DFT-PBEsol predicts that TiCoNi<sub>2</sub>Al<sub>2</sub> [Cmmm, orthorhombic] (remark: without LO-TO splitting) has a highest phonon wavenumber at q = 0 (without LO–TO splitting) of 351 cm⁻¹.